Formula; Space group; System; Method; Remark; Result
amorphous SiO2 with 4.1 OH per nm²; -; gain peak (mostly the O-H stretch of OH bonded to Si) in the infrared difference spectrum (after less before, reacting groups only, field normal to the surface, 20 cm-1 line width) of the step O-H* + O-HfCl3* → (O)2HfCl2* + HCl (earlier: HfCl4 binds at O-H and loses Cl as HCl), 1.5 nm² cell; r2SCAN+rVV10; "such values missed their lab check in r2SCAN+rVV10; one small patch, and a learned potential made the glass; the product may have lower forms"; ω_harm 3831 cm-1
diamond cubic Si; Fd-3m; Al on Si's site next to interstitial O, charge -1, C1 but nearly Cs symmetry, local vibrational mode: the highest of 2, an asymmetric Si-O-Al stretch; HSE06 at r2SCAN's lattice; -; harmonic vibrational frequency (64-site supercell, single k-point) 1110 cm-1
OH-covered monoclinic HfO2(-111) (2.3 terminal OH nm⁻², 2.3 bridging OH nm⁻²); -; "band of the bend of OH bonded to two Hf (the lower in wavenumber of 2 such; one mode per cell) at the reacting site after the step OH* + aniline → NHPh* + H2O, 1.3 nm² supercell"; r2SCAN+rVV10; "such values missed their lab check in r2SCAN+rVV10; the product may have lower forms"; ω_harm 658 cm-1
beta-N4Si3; P6_3/m; Si-site B complexed with N-site C (B_Si–C_N), charge +1, C1 symmetry, local vibrational mode: the highest of 3; r²SCAN; may lie within the host's longitudinal optical band; "harmonic vibrational wavenumber 1160 cm-1; mode wavenumber in the harmonic approximation (defect B as B-10 rather than B-11) 1188 cm-1; harmonic LVM frequency for ¹⁵N instead of ¹⁴N at one nitrogen located 1.48 Å from the defect boron 1153 cm-1"